| Compound | Case | Functional | Remark | ²⁹Si isotropic hf coupling (A$_{xx}$ + A$_{yy}$ + A$_{zz}$)/3 [MHz] | ²⁹Si dipolar hyperfine coupling T (A∥ = a$_{iso}$ + 2T) [MHz] |
|---|---|---|---|---|---|
| Si | pair made of substitutional Al and Co in an interstitial position ($\mathrm{Al_{Si}}$–$\mathrm{Co_{i}}$), charge 0, spin 1, about C3v symmetry, nucleus: Si with 4 Si at 2.35 to 2.36 Å, 4.58 Å from the atom with the most spin, mean of 3 alike | HSE | the isotropic part lacks core polarization | -4.21 | -0.53 |
| 4H-CSi | pair made of O at the C position and O at the C position (OC–OC), 4H polytype, charge -1, spin 1/2, on the hexagonal site of C and the hexagonal site of C, about C1 symmetry, nucleus: Si with 1 O at 1.86 Å and 3 C at 1.92 to 1.94 Å, with the most spin | HSE | the isotropic part lacks core polarization | -264 | -24.5 |